{"formula": "tetragonal MoNiAu2 intermetallic", "sg": "P4mm, tetragonal", "xc": "BEEF-vdW", "DOS near E_F (about ±0.4 eV) [states/eV per atom]": 0.704}
{"formula": "trigonal tin zirconium niobium sulfide SnZrNb2S8", "sg": "P3m1, trigonal", "case": "Al(Sn) defect, substituted fraction x = 1/4", "xc": "vdW-DF2", "DOS near E_F (about ±0.4 eV) [states/eV per atom]": 0.442}
{"formula": "Cr3Ir", "sg": "Pm-3n", "case": "Pb substituting for Ir, 1 in 8", "xc": "r2SCAN+rVV10+SOC", "DOS near E_F (about ±0.4 eV) [states/eV per atom]": 1.190}
{"formula": "trigonal zirconium manganese silicide Zr6MnSi2", "sg": "P31m, trigonal", "xc": "r2SCAN+rVV10", "DOS near E_F (about ±0.4 eV) [states/eV per atom]": 0.991}
{"formula": "9R-BaRuO3", "case": "Rb(Ba) defect (site 2 of 2), substituted fraction x = 1/6", "xc": "r²SCAN", "DOS near E_F (about ±0.4 eV) [states/eV per atom]": 0.588}
{"formula": "hexagonal Ga3Bi intermetallic", "sg": "P63/mmc, hexagonal", "case": "Pb(Bi) defect, substituted fraction x = 1/6", "xc": "rMS-RPBEl", "remark": "doubtful", "DOS near E_F (about ±0.4 eV) [states/eV per atom]": 0.363}
{"formula": "orthorhombic lanthanum telluride La4Te7", "sg": "Cmm2, orthorhombic", "case": "neutral V(La) defect, 33 atoms/cell", "xc": "HSE", "DOS near E_F (about ±0.4 eV) [states/eV per atom]": 0.240}
{"formula": "Sr2Cu6As5", "sg": "I4/mmm", "case": "neutral Cu-on-As antisite (site 2 of 3), 26-atom cell", "xc": "HSE", "DOS near E_F (about ±0.4 eV) [states/eV per atom]": 0.199}
{"formula": "triclinic vanadium gallium carbide V8GaC4", "sg": "P-1, triclinic", "case": "neutral Vac(V) defect (site 1 of 4), 26 atoms/cell", "xc": "r2SCAN+SOC", "DOS near E_F (about ±0.4 eV) [states/eV per atom]": 0.678}
{"formula": "trigonal PtNiCuAl3 intermetallic", "sg": "P3m1, trigonal", "xc": "HISS", "DOS near E_F (about ±0.4 eV) [states/eV per atom]": 0.201}
{"formula": "rutile VO2", "sg": "P42/mnm", "case": "La substituting for V, 1 in 8", "xc": "GGA-PBEsol", "DOS near E_F (about ±0.4 eV) [states/eV per atom]": 0.452, "spin polarization around the Fermi energy [%]": 72.71, "total spin magnetic moment of the cell [μB]": 5.999, "maximum local spin moment [μB]": 1.089}
{"formula": "monoclinic barium hafnium zirconium phosphide Ba3HfZr2P6", "sg": "C2/m, monoclinic", "xc": "rev-vdW-DF2", "DOS near E_F (about ±0.4 eV) [states/eV per atom]": 0.220}